Computed values

## Zr2SnS2Se4 [P3m1]
GW (G0W0 from HSE06) results
theoretical lowest direct bandgap: 2.010 eV

## AgCuIn2Se4 [I-4], +4.5% shear strain between [001] and [100]
DFT-r2SCAN results
remark: without LO-TO splitting
ω_max(Γ): 212 cm^-1